Calculated properties

Crystal	Space group	System	Functional	Result	experimental value
cubic perovskite strontium stannate	-	-1.5% biaxial strain in the (111) plane	hybrid DFT (HSE06)	lattice constant a 4.035 angstrom; ρ$_{calc}$ 6.432 g/cm^3; average nearest-neighbor distance 2.179 angstrom; smallest first-neighbour distance of strontium 2.828 angstrom; longest Sr–X distance (X = first-shell neighbor) 2.878 angstrom; out-of-plane strain ε$_{⊥}$ for the (111) orientation 1.132 %	unstrained SrSnO3 (perovskite, Pnma): density = 6.434 g/cm³ (from unit-cell volume)
C$_{9}$H$_{7}$P$_{3}$	P$\bar{1}$	+1% biaxial strain in the (001) plane	HSE06+D3	lattice constant a 4.282 angstrom; lattice constant b 9.492 angstrom; lattice parameter c 13.69 angstrom; ρ$_{calc}$ 1.274 g/cm^3; average nearest-neighbor distance 1.234 angstrom; smallest first-neighbour distance of phosphorus 1.542 angstrom	-
MgZnMo2N4	P-3m1	-1.2% uniaxial strain along [0001]	DFT (r2SCAN)	lattice constant a 2.907 angstrom; lattice parameter c 10.70 angstrom; ρ$_{calc}$ 7.157 g/cm^3; average nearest-neighbor distance 2.132 angstrom; smallest first-neighbour distance of molybdenum 2.114 angstrom; longest Mo–X distance (X = first-shell neighbor) 2.124 angstrom	-
Hf3CdHg2Ga6	C2/m	at 12 GPa	DFT (r2SCAN)	lattice constant a 9.719 angstrom; lattice constant b 5.827 angstrom; lattice parameter c 7.000 angstrom; ρ$_{calc}$ 12.31 g/cm^3; average nearest-neighbor distance 2.821 angstrom; smallest first-neighbour distance of mercury 2.830 angstrom	-
Cu$_{2}$ZnSnSSe$_{3}$	P1	-1% uniaxial strain along [001]	DFT (r2SCAN)	lattice constant a 5.637 angstrom; lattice constant b 5.644 angstrom; lattice parameter c 6.808 angstrom; ρ$_{calc}$ 5.434 g/cm^3; average nearest-neighbor distance 2.360 angstrom; smallest first-neighbour distance of zinc 2.348 angstrom	-
Be8CoIrAl2	P-4m2	-	hybrid DFT (HSE06)	lattice constant a 4.246 angstrom; lattice parameter c 12.00 angstrom; ρ$_{calc}$ 5.789 g/cm^3; average nearest-neighbor distance 2.223 angstrom; smallest first-neighbour distance of iridium 2.487 angstrom; longest Ir–X distance (X = first-shell neighbor) 2.633 angstrom	-
Li2AgAsSeS3	Cm	+1.2% biaxial strain in the (100) plane	hybrid DFT (HSE06)	lattice constant a 8.127 angstrom; lattice constant b 8.179 angstrom; lattice parameter c 6.716 angstrom; ρ$_{calc}$ 3.499 g/cm^3; average nearest-neighbor distance 2.310 angstrom; smallest first-neighbour distance of silver 2.591 angstrom	-
ScPb$_{2}$TaO$_{6}$	P4/mmm	at 8 GPa	DFT (r2SCAN)	lattice constant a 4.004 angstrom; lattice parameter c 8.070 angstrom; ρ$_{calc}$ 9.452 g/cm^3; average nearest-neighbor distance 2.120 angstrom; smallest first-neighbour distance of lead 2.678 angstrom; longest Pb–X distance (X = first-shell neighbor) 3.016 angstrom	-